First-principles data

Al2InGaO6 (R3), Zn substituting for Ga, 1 in 4
functional: GGA-PBEsol
cell spin magnetic moment: 0.999 μB
maximum spin magnetic moment on a single atom: 0.095 μB

Ga₂InN₃ (I4̄m2), neutral Ga vacancy, (001) biaxial strain ε = +2% (indexed on the ordered crystal's axes), 30 atoms per cell
functional: DFT-LDA
cell spin magnetic moment: 3 μB
maximum spin magnetic moment on a single atom: 0.695 μB